DFT results

r²SCAN predicts that K$_{3}$TiO$_{4}$F$_{3}$ [Cmcm] has a nearest-neighbour O–O distance of 1.47 angstrom, a nearest-neighbour bond length d(Ti–O) of 1.90 angstrom, a nearest-neighbour bond length d(Ti–F) of 1.94 angstrom, a nearest-neighbour bond length d(K–F) of 2.54 angstrom and a nearest-neighbour bond length d(K–O) of 2.64 angstrom.
r²SCAN+rVV10 gives ThAgKS$_{3}$ [Cmcm] an occupied Th 5f band center relative to the valence band maximum of -1.09 eV, a S 3p orbital occupancy per atom of 4.7 and an occupied S 3p band center relative to the valence band maximum of -1.79 eV.
r²SCAN predicts that In$_{6}$Co$_{4}$Ca [I$\bar{4}$2m] has a Ca-3d N(E$_{F}$) per eV per Ca atom of 0.049, a Co-3d N(E$_{F}$) per eV per Co atom of 0.28, an In-5s N(E$_{F}$) per eV per In atom of 0.009 and an In-5p N(E$_{F}$) per eV per In atom of 0.066.
r²SCAN predicts that Co$_{2}$La$_{2}$Te [P6$_{3}$/mmc] has a d ln μ/d ln V of the magnetic moment μ of 1.27 and a modulus of hydrostatic compression of 67.8 GPa.
r²SCAN+rVV10 predicts that Sr5Bi3 [P63/mcm] has a Sr-4d N(E$_{F}$) per eV per Sr atom of 0.061, a Bi-6s N(E$_{F}$) per eV per Bi atom of 0.002 and a Bi-6p N(E$_{F}$) per eV per Bi atom of 0.018.
r²SCAN gives Au$_{12}$Ag$_{3}$Sc [P4/mmm] an unscreened Drude plasma frequency ħω_p of 5.80 eV, a lowest bare plasma energy over all polarisations of 4.97 eV, a plasmonic figure of merit −ε′/ε″ at 633 nm of 2.7, a solar-weighted absorptance of an optically thick sample of 25 %, a luminous transmittance of a 10 nm thick film of 48 % and a hyperbolic window width of 0.00 eV.
r²SCAN+rVV10 predicts that Ta$_{2}$Se$_{3}$ [C2/m] has a CIE L* of 67, a CIE a* of -3, a CIELAB b* of 9 and a C* of 10.
r²SCAN predicts that Y6CrGe2S14 [P1] has a nearest-neighbour bond length d(Ge–S) of 2.19 angstrom, a nearest-neighbour bond length d(Cr–S) of 2.46 angstrom and a nearest-neighbour bond length d(Y–S) of 2.68 angstrom.
r²SCAN predicts that AuMgBa$_{4}$ [P$\bar{1}$] has an avg. Bader vol. (Ba) of 42.5 Å^3, an avg. Bader vol. (Mg) of 65.8 Å^3 and an avg. Bader vol. (Au) of 43.3 Å^3.
r²SCAN gives Y3Fe8Ni [R-3m] an incompressibility of 110 GPa.
r²SCAN predicts that AlPtY$_{2}$ [P2$_{1}$/m] has a Fermi-level density of states g(E$_{F}$) in the presence of SOC of 0.65 per eV per atom and an E$_{coh}$ with spin-orbit coupling of 5.12 eV per atom.
r²SCAN gives Ta3V3Rh2 [Pmm2] a nearest-neighbour V–V distance of 2.45 angstrom, a nearest-neighbour bond length d(Ta–V) of 2.46 angstrom, a nearest-neighbour Ta–Ta distance of 2.52 angstrom, a nearest-neighbour bond length d(Ta–Rh) of 2.73 angstrom and a nearest-neighbour bond length d(V–Rh) of 2.74 angstrom.